{"formula": "Zn3Sb/a-HfO2 interface", "xc": "r2SCAN with HSE06 band edges", "remark": "a learned potential made the glass; doubtful", "hole barrier [eV]": 3.91}